{"compound": "BaPdSi₃ (barium palladium silicide)", "space_group": "#107", "system": "(112)-oriented surface", "method": "DFT (r2SCAN)", "surface energy [J/m²]": 0.76}
{"compound": "(010) orthorhombic strontium zirconate surface", "space_group": "#62", "method": "DFT (r2SCAN)", "remark": "from the mean of two faces 1.6 eV apart; about 1.6 eV more on a face of like energy", "semi-local DFT ionization potential (IP) [eV]": 5.18, "semilocal electron affinity χ = E_vac − EC [eV]": 0.90}
{"compound": "Ba8CdNi7F32", "space_group": "P1", "method": "r²SCAN+U", "remark": "the magnetic order is undecided", "net magnetic moment μ [Bohr magnetons per atom]": 0.04}
{"compound": "(210) intermetallic SrMg₉Ag₂ surface", "space_group": "#141", "method": "BEEF-vdW, on RPBE's structures", "E_ads of OH (BEEF-vdW) [eV]": -2.00, "E_ads(Cl) from BEEF-vdW [eV]": -2.41, "BEEF-vdW adsorption energy difference E_ads(Cl) − E_ads(OH) [eV]": -0.41}
{"compound": "Ta40Ge24C", "space_group": "Imm2", "system": "no spin", "method": "DFT (r2SCAN)", "V/N [Å³ per atom]": 16.4}
{"compound": "Ba₂NpNbO₆ (barium neptunium niobium oxide)", "space_group": "#12", "system": "point defect V(O)×", "method": "DFT (r2SCAN)", "net moment change per monovacancy (ΔM_vac) [μ_B]": 0.00}
{"compound": "Ag₃BiTe₄ (silver bismuth telluride)", "space_group": "#160", "system": "(011̄5)-oriented surface", "method": "r²SCAN+rVV10", "remark": "perhaps lowered by a distortion", "surface energy [J/m²]": 0.30}
{"compound": "Mg₂SnS₄ (magnesium tin sulfide)", "space_group": "#62", "method": "r²SCAN+rVV10", "V/N [Å³ per atom]": 21.6}